Computed values

formula  space group  system  theory  remark  result
InBSb₂  #160  pressurized to 3 GPa  GGA-PBEsol  -  DOS within ~0.2 eV of EF 0.274 states/eV per atom; Fermi-surface average of vF 5.513 10⁵ m/s
ordered AuCl₀.₅Br₀.₅  #123  -  GGA-PBE  doubtful  DOS within ~0.2 eV of EF 0.223 states/eV per atom
PdNiSi2  Pmn21  +2.4% uniaxial strain along [010]  GGA-PBE  -  DOS within ~0.2 eV of EF 0.276 states/eV per atom
TiZr₂WSi₄  #6  -  revPBE  -  DOS within ~0.2 eV of EF 0.569 states/eV per atom